First-principles data

We ran PBEsol on the ErRu₂Si₂ (100) surface [I4/mmm] (d_slab = 8.3 Å) and found that its γ_surf is 2.35 J/m^2. When the Sr₂GdO₄ (100) surface [Pbam] (d_slab = 15.3 Å) is calculated with HSE06 (remark: doubtful: it includes the strain energy of another functional's geometry), the γ_surf is 1.26 J/m^2. When the (11-20) surface of Zr4Sn2CN [P-3m1] (5.0 Å film) is calculated with LDA (remark: doubtful: it includes the strain energy of another functional's geometry), the γ_surf is 1.98 J/m^2. When the La₆SbBi₅ (010) surface [C2/m] (d_slab = 6.9 Å) is calculated with HSE06 (remark: doubtful: it includes the strain energy of another functional's geometry), the γ_surf is 0.98 J/m^2. We ran PBEsol on the SrMg₂Ag (001) surface [Cmcm] (d_slab = 8.4 Å) and found that its γ_surf is 0.80 J/m^2. We ran HSE06 on the BaAgSi (100) surface [Immm] (d_slab = 8.9 Å) (remark: doubtful: it includes the strain energy of another functional's geometry) and found that its γ_surf is 0.71 J/m^2. When the RhPt₃ (112̄0) surface [R3̄m] (d_slab = 8.2 Å) is calculated with MACE-MPA-0 (machine-learned potential), the γ_surf is 2.14 J/m^2. We ran LDA on the InAlBSb₃ (010) surface [Cm] (d_slab = 8.3 Å) (remark: doubtful: it includes the strain energy of another functional's geometry) and found that its γ_surf is 0.59 J/m^2. We ran rMS-RPBEl on the AuSn₂Bi (112̄0) surface [R3̄m] (d_slab = 6.4 Å) (remark: doubtful: it includes the strain energy of another functional's geometry) and found that its γ_surf is 0.48 J/m^2. When the (100) surface of Au2Ag8In [C2/m] (14.2 Å film) is calculated with PBEsol, the γ_surf is 1.26 J/m^2. When the (010) surface of CdHgS2 [Pmc21] (21.5 Å film) is calculated with PET-OMat-S (machine-learned potential), the γ_surf is 0.16 J/m^2. We ran PET-OMat-S (machine-learned potential) on the GdCuGe (112̄0) surface [P6₃/mmc] (d_slab = 8.4 Å) and found that its γ_surf is 1.40 J/m^2. When the Ag₂GaS₃ (010) surface [Cc] (d_slab = 17.9 Å) is calculated with LDA (remark: doubtful: it includes the strain energy of another functional's geometry), the γ_surf is 0.59 J/m^2. When the Cs₂VCl₄Br₂ (100) surface [I4/mmm] (d_slab = 11.0 Å) is calculated with r2SCAN, the γ_surf is 0.07 J/m^2. We ran PBEsol on the TiNbGe₂Si₂ (100) surface [C2] (d_slab = 6.4 Å) and found that its γ_surf is 1.95 J/m^2. We ran HSE06 on the KCeSe₄ (100) surface [P4/nbm] (d_slab = 12.5 Å) (remark: doubtful: it includes the strain energy of another functional's geometry) and found that its γ_surf is 0.46 J/m^2.